Computed values

Task: estimate the WC result for Au4Ti (110) [#87] (4.5 Å thick film) (remark: doubtful: it includes the strain energy of another functional's geometry).
Answer: γ_surf 1.32 J m⁻²

Q: What does r²SCAN give for the neutral point defect V_Sb (site 2 of 2) in Ga4PAsSb2 [#1] (32-atom cell, chemical potentials of the pure elements)?
A: The formation energy E_f is 2.47 eV.

Q: What does AM05 give for the neutral point defect V_C (next to 3 Nb and 3 Zr) in Nb3ZrC2N2 [#156] (cell size N_atoms = 32)?
A: The DOS near E_F (about ±0.4 eV) is 0.400 states/eV per atom.

Task: estimate the HSE06@PBE result for the point defect Te_I in Cs2FI [#127] (1/8 substitution).
Answer: computed largest energy gap near the Fermi level 2.080 eV, computed occupied-unoccupied gap 1.571 eV, total spin magnetic moment of the cell 1 μB and maximum local spin moment 0.316 μB

Task: estimate the GGA-PBEsol result for Al2CuNi (110) [#123] (8.2 Å thick film).
Answer: ⟨d_NN⟩ 2.467 angstrom, vertical distance between the film's topmost and bottommost nuclei 6.325 angstrom and minimum distance between any two atoms 2.387 angstrom

Task: estimate the PW91 result for FeCo (110) [#67] (9.1 Å thick film).
Answer: DOS near E_F (about ±0.2 eV) 1.028 states/eV per atom, spin polarization near E_F -40.98 % and maximum local spin moment 2.691 μB

Q: What does r2SCAN+D3(BJ) give for a sheet of MoWS2Te2 [#8] (number of layers: 1) (remark: doubtful)?
A: The electron affinity (EA) is 3.27 eV.

Task: estimate the GGA-PBE result for ZrHfBa2O6 [#123].
Answer: lattice parameter a 4.216 angstrom and c 8.434 angstrom

Q: What does r²SCAN give for the (10-10) surface of Zr3Ru3VSi2 [P-62m] (22.9 Å film) (remark: doubtful: it includes the strain energy of another functional's geometry)?
A: The γ_surf is 2.71 J m⁻².

Q: What does GGA-PBE give for the (010) surface of TiTaGe2 [Amm2] (7.6 Å film)?
A: The γ_surf is 1.59 J m⁻².

Task: estimate the GGA-PBEsol result for the (010) surface of PbSO3 [P21/m] (10.6 Å film).
Answer: ⟨d_NN⟩ 1.725 angstrom, vertical distance between the film's topmost and bottommost nuclei 10.30 angstrom and minimum distance between any two atoms 1.498 angstrom

Q: What does LDA give for SnSi2Ge3 [#44]?
A: The enthalpy of formation is 0.04 eV/atom.

Q: What does MACE-MPA-0 (machine-learned potential) give for BiAgO2 [#166]?
A: The bulk modulus is 76 GPa.

Task: estimate the LDA result for a sheet of Janus SnSSe [#156] (2 ML) (remark: doubtful).
Answer: electron affinity (EA) 5.84 eV

Q: What does AM05 give for corundum-type Ga2O3 (0001) (9.0 Å thick film)?
A: The electron affinity (EA) is 3.93 eV.
When Ga2O3 (C2/m) is measured, the electron affinity is 4 eV.

Task: estimate the LAK result for ZrHf6N7 [#12] (remark: doubtful: it includes the strain energy of another functional's geometry).
Answer: enthalpy of formation -1.81 eV/atom

Task: estimate the GGA-PBEsol result for MgGaInO4 (11-20) [#160] (8.4 Å thick film).
Answer: electron affinity (EA) 4.20 eV

Task: estimate the HSEsol result for ZnMg3S4 [#221].
Answer: computed band gap 1.08 eV

Q: What does r²SCAN give for the point defect Zn_Al (site 1 of 2) in AlIn2N2As [#6] (1/4 substitution)?
A: The DOS near E_F (about ±0.4 eV) is 0.077 states/eV per atom.

Task: estimate the r²SCAN result for In2PAs (11-20) [#160] (4.3 Å thick film) (remark: doubtful: it includes the strain energy of another functional's geometry).
Answer: γ_surf 0.51 J m⁻²

Q: What does r²SCAN give for RuB2-type OsB2 (100) (8.7 Å thick film)?
A: The DOS near E_F (about ±0.2 eV) is 0.231 states/eV per atom.

Q: What does GGA-PBEsol give for the point defect Sb_Sn (next to 3 Ge and 1 Si) in SnGeSi [#1] (1/8 substitution)?
A: The lattice parameter a is 4.173 angstrom, the unit cell dimension b is 7.260 angstrom, the c is 10.97 angstrom, the average bond length at the dopant site (4 nearest neighbors) is 2.688 angstrom and the change in average atomic volume is 0.808 %.

Q: What does LDA give for a sheet of 1T-PtSSe (3 ML)?
A: The cleaving energy is 0.45 J m⁻².

Q: What does GGA-PBE give for the neutral point defect V_N (site 2 of 3) in TiHf4N5 [#166] (30-atom cell, chemical potentials of the pure elements)?
A: The formation energy E_f is 3.24 eV.

Task: estimate the LDA result for Mg4SiGe (101) [#123] (3.6 Å thick film).
Answer: electron affinity (EA) 3.03 eV

Task: estimate the WC result for ZnMg2O3 (10-10) [#164] (5.1 Å thick film).
Answer: computed lowest direct bandgap 1.994 eV

Q: What does r2SCAN+D4 give for alpha-CdSO4 (100) (16.4 Å thick film)?
A: The computed band gap is 3.40 eV.

Q: What does GGA-PBE give for AlTa (010) [#65] (14.8 Å thick film)?
A: The ⟨d_NN⟩ is 2.797 angstrom, the vertical distance between the film's topmost and bottommost nuclei is 12.61 angstrom and the minimum distance between any two atoms is 2.745 angstrom.

Task: estimate the GGA-PBE result for rock-salt TiC (001) [#225] (6.5 Å thick film).
Answer: γ_surf 1.67 J m⁻²
When TiC (Fm-3m) is measured, the mean surface energy is 1.19 J/m² (face).

Task: estimate the WC result for CuAu-ordered AlGaN2 [P-4m2].
Answer: highest Gamma-point phonon wavenumber of the calculated cell 699.7 cm⁻¹ and mixing energy relative to GaN and AlN in the F-43m structure 1.204 meV atom⁻¹

Q: What does MACE-MPA-0 (machine-learned potential) give for Nb2TaNa3O9 [#164]?
A: The Hill shear modulus is 97.68 GPa, the Hill-averaged Young's modulus is 248.2 GPa and the highest Gamma-point phonon wavenumber of the calculated cell is 918.3 cm⁻¹.

Task: estimate the GGA-PBE result for Ru3Al2Sc [#164].
Answer: bulk modulus 179 GPa